hybrid DFT (HSE06) predicts that CsAlH4 (F-43m) has a me* of 0.79 m₀.
DFT (LDA) gives cubic Co3Cr (Pm-3m) a mean atomic volume of 9.8 Å³ per atom.
MACE-MPA-0 (machine-learned potential) gives BaWO3 (Pm-3m) (remark: without LO-TO splitting) a maximum zone-center phonon frequency (no LO-TO splitting) of 461 cm⁻¹.
optB86b-vdW gives monoclinic InLaGe (C2/m) (remark: doubtful: it includes the strain energy of another functional's geometry) an E_form of -0.63 eV atom⁻¹.
rVV10 predicts that triclinic Au4S4I3Br (P1) (remark: doubtful: it relaxed to a cell whose proportions differ from the given one's by over 8%) has a mean atomic volume of 28.2 Å³ per atom.
r2SCAN+D4 gives monoclinic Cu2K6IBr3 (C2) a mean atomic volume of 37.8 Å³ per atom.
SevenNet-0 (machine-learned potential) predicts that tetragonal PtRh2Co (I-4m2) (remark: without LO-TO splitting) has a maximum zone-center phonon frequency (no LO-TO splitting) of 195 cm⁻¹.
hybrid DFT (HSE06) gives trigonal K2SO3 (P-3m1) a calculated E_gap of 6.42 eV.
SOGGA gives orthorhombic TiZrBe4 (Immm) (+0.5% biaxial strain in the (001) plane) a D(E) averaged from about 0.2 eV below to about 0.2 eV above EF of 0.553 states/eV per atom, a strain energy per atom of 0.540 meV/atom and an average of the two in-plane principal stresses (tension taken as positive) of 1.401 GPa.
DFT-PBEsol gives monoclinic InAlCaO4 (P2_1/m) a B0 of 126 GPa.
DFT (r2SCAN) predicts that monoclinic SnCoSi (P2_1/m) has a Debye temperature from elastic constants of 322.6 K.
DFT (r2SCAN) predicts that monoclinic Bi6In3CaSr2 (C2/m) (+4.5% shear strain between [001] and [010]) has an average nearest-neighbor distance of 3.375 angstrom, a minimum distance from Sr to its nearest neighbors of 3.498 angstrom and a longest center-to-vertex distance in the Sr coordination polyhedron of 3.667 angstrom.
DFT-PBEsol predicts that cubic VTlBa2O6 (Fm-3m) has a mean atomic volume of 13.8 Å³ per atom.
PBEsol on HSE06 bands with spin–orbit coupling predicts that α-AlAgO2 (-1.5% uniaxial strain along [1-100]) has a mean mobility of electrons over crystal directions at 300 K of 97.27 cm²/(V s), an electron mobility along the stress direction at 300 K of 55.58 cm²/(V s), a mean electron mobility transverse to the applied stress at 300 K of 118.1 cm²/(V s), a directionally averaged hole mobility at 300 K of 16.21 cm²/(V s), a hole mobility along the stress direction at 300 K of 22.41 cm²/(V s) and an average μh normal to the stress axis at 300 K of 13.11 cm²/(V s).
DFT-PBEsol predicts that hexagonal CuNiSrSi (P6_3mc) (remark: without LO-TO splitting) has a maximum zone-center phonon frequency (no LO-TO splitting) of 357 cm⁻¹.
hybrid DFT (HSE06) gives hexagonal Al4SiC4 (-0.75% biaxial strain in the (0001) plane) a lowest optical-branch frequency at the BZ center (negative for an imaginary mode) of 84.48 cm⁻¹.